| crystal | symmetry | system | method | remark | result | expt. |
|---|---|---|---|---|---|---|
| AuCdMn | I4mm, tetragonal | - | r2SCAN | - | formation energy -0.19 eV per atom | - |
| F3K3NbO3Tl | I4mm, tetragonal | - | r²SCAN+rVV10 | - | calculated band gap 2.15 eV | - |
| NiAs-type ScTe | - | - | r²SCAN+rVV10 | - | bulk modulus 70 GPa | - |
| Cl2DyLaO2 | P21/m, monoclinic | - | r²SCAN+rVV10 | - | shear modulus 39 GPa; Young's modulus 101 GPa | - |
| Hg3ZnSe4 | I-42m | - | HSEsol | - | calculated band gap 0.31 eV | - |
| Mg23S8Sb2Se15 | P1, triclinic | - | HSEsol | - | magnetic moment 0.00 μB per atom | - |
| Al3Be2Mg3Mn | P-62m, hexagonal | - | PBEsol | - | largest atomic moment 2.53 μB; magnetisation 0.00 T; size of the spin polarisation at Fermi level 0.00 %; lead of parallel spins over the best other order -14 meV per magnetic atom | - |
| Al5Lu5MgO18Si | P-1, triclinic | - | HSE06 | - | calculated band gap 7.32 eV | - |
| BFe4Nd | P6/mmm, hexagonal | - | r2SCAN | 4f moments left out | largest atomic moment 2.83 μB; magnetisation 1.21 T; size of the spin polarisation at Fermi level 14 %; lead of parallel spins over the best other order 13 meV per magnetic atom | - |
| SiAs2Te4 | P42/m | (120) surface | r²SCAN+rVV10 | - | surface energy 0.28 J/m² | - |
| As2HgSn6 | Fd-3m, cubic | - | HSE06 | - | calculated band gap 0.95 eV | - |
| Si4B4O7N4H2 | P-1 | - | DD-r²SCANH | - | excess of the least direct gap over the band gap by DD-r2SCANH 0.49 eV | - |
| In3Li3Se4SiTe4 | P-4, tetragonal | - | derived from HSE06, and from the study of doping limits (r²SCAN+rVV10, against HSE06's band edges) | - | span between the two doping limits 0.68 eV | - |
| FeN4Ti6 | Cmcm, orthorhombic | neutral N vacancy (VN) | r2SCAN | - | change of the net moment by a vacancy 0.00 μB | - |
| B7BeLa2 | Pmc21, orthorhombic | (010) facet | r2SCAN | - | work function 2.65 eV | - |
| Ba6N6OOs2 | R-3, rhombohedral | - | r2SCAN | - | elongation of the equilibrium shape 1; flatness of the equilibrium shape 1.28; share of the equilibrium shape on its main form of face 30 %; mean surface energy of the equilibrium shape 0.58 J/m²; formation energy of a 5 nm particle -0.885 eV per atom; sphericity of the equilibrium shape 0.94 | - |
| BrGeSb | P-3m1, trigonal | - | r²SCAN+D4 | - | barrier to sliding 0.81 meV/Å²; barrier to sliding, at the harder gap if there are two 3.35 meV/Å² | - |
| AgTe2Y | P-3m1, trigonal | - | r²SCAN+rVV10 | - | density 6.10 g/cm³; energy above competing phases 69 meV/atom; cohesive energy 4.14 eV/atom | AgTe2Y (trigonal, CuScS2 type, P3m1): density = 6.6 g/cm³ (X-ray) |
| Ga4N16Sb3TaZn8 | P-4, tetragonal | - | r2SCAN | - | magnetic moment 0.00 μB per atom | - |
| BrC3Nb8P5STa | P3m1, trigonal | - | r²SCAN+D4 | - | volume 15.1 Å³ per atom | - |
| NiPd3Be4 | P4/mmm | compare: mixture | RPBE | - | volume in RPBE 10.98 Å³ per atom; formation energy in RPBE -0.525 eV per atom | - |
| O9Pr2Ti3 | C2, monoclinic | - | r2SCAN | - | volume 12.4 Å³ per atom | - |
| AgGaScZr | F-43m, cubic | - | r2SCAN | - | formation energy -0.38 eV per atom | - |
| Ba3HfO5 | P3121, trigonal | - | HSE06 | - | calculated band gap 4.93 eV | - |